DFT results

crystal  case  method  remark  result
a-SiO2/a-InGaZnO4 stack (model 2)  O vacancy with added H (charge +1; 0.1 Å into the amorphous SiO2 from the interface; nearest its centre are H at 0.0 Å, Si at 1.5 Å and O at 2.4 Å) in a stack  PBEsol on HSE06 geometries  atoms' shifts narrowly missed their lab check; one small model of the interface; includes a wider rearrangement of the stack  initial-state contribution to the defect-induced O 1s binding-energy shift of an atom 3.5 Å from the defect's center 0.26 eV; initial-state contribution to the defect-induced Zn 2p binding-energy shift of an atom 3.5 Å from the defect's center 0.67 eV; initial-state contribution to the defect-induced In 3d binding-energy shift of an atom 3.8 Å from the defect's center 0.26 eV; initial-state contribution to the defect-induced O 1s binding-energy shift of an atom 3.8 Å from the defect's center 0.21 eV
SiO2 on (11-20) 4H-SiC  O vacancy (charge 0; 4.4 Å into the amorphous SiO2 from the interface; nearest its centre are Si at 1.3 Å, Si at 1.3 Å and O at 2.0 Å) in a stack  PBEsol on HSE06 geometries  atoms' shifts narrowly missed their lab check; one small model of the interface  initial-state contribution to the defect-induced O 1s binding-energy shift of an atom 2.7 Å from the defect's center -0.07 eV; initial-state contribution to the defect-induced Si 2p binding-energy shift of an atom 3.4 Å from the defect's center -0.02 eV; initial-state contribution to the defect-induced O 1s binding-energy shift of an atom 3.7 Å from the defect's center -0.10 eV; initial-state contribution to the defect-induced Si 2p binding-energy shift ΔE_B of an individual atom 3.9 Å from the defect center (algebraically 3rd highest of 3 distinct shifts at that distance) -0.08 eV; defect-induced Si 2p XPS binding energy shift in the initial-state approximation for an atom located 3.9 Å from the center of the defect, ranked 2nd of the 3 types there in descending order of value 0.00 eV; defect-induced Si 2p core-level binding energy shift (initial-state approximation, single atom at 3.9 Å from the defect centre, highest-valued of 3 groups there) 0.10 eV
Mo(110)/m-HfO2(010)/Mo(110) stack with 5.6 extra O atoms per nm²  N on O's site (4.5 Å into the monoclinic HfO2(010) from the electrode's outer plane; nearest its centre are N at 0.0 Å, Hf at 2.0 Å and Hf at 2.0 Å) in a stack  PBEsol on r2SCAN geometries  atoms' shifts narrowly missed their lab check; one small model of the interface  initial-state contribution to the defect-induced O 1s binding-energy shift of an atom 3.5 Å from the defect's center -0.08 eV; initial-state contribution to the defect-induced Hf 4f binding-energy shift of an atom 3.5 Å from the defect's center -0.05 eV; initial-state contribution to the defect-induced Hf 4f binding-energy shift of an atom 3.6 Å from the defect's center -0.05 eV
m-phase HfO2(001) on an amorphous SiO2 layer  O vacancy with added N (charge +2; spin moment 1 μB; 0.3 Å into the amorphous SiO2 from the interface; nearest its centre are N at 0.0 Å, O at 1.4 Å and Si at 1.8 Å) in a stack  PBEsol on HSE06 geometries  atoms' shifts narrowly missed their lab check; one small model of the interface; includes a wider rearrangement of the stack; atoms move off their sites  initial-state contribution to the defect-induced O 1s binding-energy shift of an atom 1.4 Å from the defect's center 2.28 eV; initial-state contribution to the defect-induced Si 2p binding-energy shift of an atom 1.8 Å from the defect's center 0.74 eV; initial-state contribution to the defect-induced Hf 4f binding-energy shift of an atom 2.3 Å from the defect's center 0.52 eV; initial-state contribution to the defect-induced O 1s binding-energy shift of an atom 2.5 Å from the defect's center 1.36 eV; initial-state contribution to the defect-induced O 1s binding-energy shift of an atom 2.6 Å from the defect's center 0.97 eV; initial-state contribution to the defect-induced O 1s binding-energy shift of an atom 2.8 Å from the defect's center 0.70 eV
amorphous Hf0.5Zr0.5O2 on amorphous SiO2  interstitial H (charge -1; 0.5 Å into the amorphous SiO2 from the interface; nearest its centre are H at 0.0 Å, Hf at 1.8 Å and O at 2.6 Å) in a stack  PBEsol on HSE06 geometries  atoms' shifts narrowly missed their lab check; one small model of the interface; includes a wider rearrangement of the stack  initial-state contribution to the defect-induced O 1s binding-energy shift of an atom 3.5 Å from the defect's center 0.08 eV; initial-state contribution to the defect-induced O 1s binding-energy shift of an atom 3.6 Å from the defect's center -0.08 eV; initial-state contribution to the defect-induced Si 2p binding-energy shift of an atom 3.6 Å from the defect's center -0.07 eV
a-Al2O3 on a-InGaZnO4  O vacancy with added F (charge +1; 6.0 Å into the amorphous InGaZnO4 from the interface; nearest its centre are F at 0.0 Å, Zn at 2.0 Å and In at 2.1 Å) in a stack  PBEsol on HSE06 geometries  atoms' shifts narrowly missed their lab check; one small model of the interface; includes a wider rearrangement of the stack  initial-state contribution to the defect-induced O 1s binding-energy shift of an atom 2.6 Å from the defect's center 0.42 eV; initial-state contribution to the defect-induced O 1s binding-energy shift of an atom 2.7 Å from the defect's center 0.42 eV; defect-induced O 1s core-level binding energy shift (initial-state approximation, mean of 2 atoms at 2.9 Å from the defect centre) 0.21 eV; initial-state contribution to the defect-induced Ga 2p binding-energy shift of an atom 3.4 Å from the defect's center 0.15 eV; defect-induced chemical shift of the oxygen 1s binding energy (initial state, one atom, lower-valued of 2 environments at 3.5 Å from the defect centre) 0.09 eV; defect-induced O 1s core-level binding energy shift (initial-state approximation, single atom at 3.5 Å from the defect centre, higher-valued of 2 groups there) 0.19 eV
a-Al2O3 on a-InGa3Zn2O8  O vacancy (charge 0; 0.2 Å into the amorphous InGa3Zn2O8 from the interface; nearest its centre are Ga at 1.4 Å, Zn at 1.9 Å and O at 2.0 Å) in a stack  PBEsol on HSE06 geometries  atoms' shifts narrowly missed their lab check; one small model of the interface  defect-induced O 1s core-level binding energy shift (initial-state approximation, single atom at 2.7 Å from the defect centre, highest-valued of 3 groups there) 0.47 eV; defect-induced chemical shift of the aluminum 2p binding energy (initial state, one atom, lower-valued of 2 environments at 2.9 Å from the defect centre) -0.14 eV; defect-induced Al 2p core-level binding energy shift (initial-state approximation, single atom at 2.9 Å from the defect centre, higher-valued of 2 groups there) 0.13 eV; initial-state contribution to the defect-induced O 1s binding-energy shift of an atom 2.9 Å from the defect's center 0.11 eV; initial-state contribution to the defect-induced O 1s binding-energy shift of an atom 3.0 Å from the defect's center 0.14 eV; initial-state contribution to the defect-induced O 1s binding-energy shift of an atom 3.2 Å from the defect's center -0.48 eV
HfO2/SiO2 gate stack on Si(110)  O vacancy (charge +2; 4.8 Å into the amorphous HfO2 from the SiO2/HfO2 interface nearest the channel's upper face; nearest its centre are O at 1.7 Å, Hf at 1.9 Å and O at 2.3 Å) in a stack  PBEsol on HSE06 geometries  atoms' shifts narrowly missed their lab check; one small model of the interface; includes a wider rearrangement of the stack  initial-state contribution to the defect-induced O 1s binding-energy shift of an atom 3.3 Å from the defect's center 0.35 eV; initial-state contribution to the defect-induced O 1s binding-energy shift of an atom 3.4 Å from the defect's center 0.38 eV; initial-state contribution to the defect-induced Hf 4f binding-energy shift ΔE_B of an individual atom 3.4 Å from the defect center (algebraically 3rd highest of 3 distinct shifts at that distance) 0.00 eV; defect-induced Hf 4f XPS binding energy shift in the initial-state approximation for an atom located 3.4 Å from the center of the defect, ranked 2nd of the 3 types there in descending order of value 0.46 eV; defect-induced Hf 4f core-level binding energy shift (initial-state approximation, single atom at 3.4 Å from the defect centre, highest-valued of 3 groups there) 0.71 eV
a-HfO2 on a-InGaZnO4  O vacancy (charge +2; 0.9 Å into the amorphous InGaZnO4 from the interface; nearest its centre are O at 2.2 Å, O at 2.2 Å and O at 2.2 Å) in a stack  PBEsol on HSE06 geometries  atoms' shifts narrowly missed their lab check; one small model of the interface; includes a wider rearrangement of the stack  initial-state contribution to the defect-induced O 1s binding-energy shift of an atom 3.4 Å from the defect's center 0.55 eV; defect-induced chemical shift of the indium 3d binding energy (initial state, one atom, lower-valued of 2 environments at 3.4 Å from the defect centre) 0.19 eV; defect-induced In 3d core-level binding energy shift (initial-state approximation, single atom at 3.4 Å from the defect centre, higher-valued of 2 groups there) 0.47 eV; initial-state contribution to the defect-induced O 1s binding-energy shift of an atom 3.5 Å from the defect's center 0.22 eV
Si0.75Ge0.25(001) channel strained to Si with HfO2/SiO2 as gate dielectric  interstitial H (charge -1; 2.0 Å into the amorphous SiO2 from the Si0.75Ge0.25/SiO2 interface at the channel's lower face; nearest its centre are H at 0.0 Å, Si at 1.5 Å and O at 2.5 Å) in a stack  PBEsol on HSE06 geometries  atoms' shifts narrowly missed their lab check; one small model of the interface; the alloy is an ordered stand-in; atoms move off their sites  initial-state contribution to the defect-induced O 1s binding-energy shift of an atom 3.0 Å from the defect's center -0.13 eV; defect-induced chemical shift of the silicon 2p binding energy (initial state, one atom, lower-valued of 2 environments at 3.3 Å from the defect centre) -0.48 eV; defect-induced Si 2p core-level binding energy shift (initial-state approximation, single atom at 3.3 Å from the defect centre, higher-valued of 2 groups there) -0.32 eV; defect-induced chemical shift of the oxygen 1s binding energy (initial state, one atom, lower-valued of 2 environments at 3.4 Å from the defect centre) -0.18 eV; defect-induced O 1s core-level binding energy shift (initial-state approximation, single atom at 3.4 Å from the defect centre, higher-valued of 2 groups there) -0.11 eV; initial-state contribution to the defect-induced Si 2p binding-energy shift of an atom 3.6 Å from the defect's center -1.16 eV
(001)Ge/GeO2 structure  O vacancy (charge 0; 2.6 Å into the amorphous GeO2 from the interface; nearest its centre are Ge at 1.5 Å, Ge at 1.6 Å and O at 2.5 Å) in a stack  PBEsol on HSE06 geometries  atoms' shifts narrowly missed their lab check; one small model of the interface  defect-induced O 1s core-level binding energy shift (initial-state approximation, mean of 3 atoms at 2.9 Å from the defect centre) -0.11 eV; initial-state contribution to the defect-induced O 1s binding-energy shift of an atom 3.2 Å from the defect's center 0.13 eV; initial-state contribution to the defect-induced O 1s binding-energy shift of an atom 3.3 Å from the defect's center 0.03 eV; initial-state contribution to the defect-induced O 1s binding-energy shift of an atom 3.4 Å from the defect's center 0.05 eV; initial-state contribution to the defect-induced Ge 2p binding-energy shift of an atom 3.5 Å from the defect's center 0.10 eV; initial-state contribution to the defect-induced Ge 2p binding-energy shift of an atom 3.6 Å from the defect's center -0.13 eV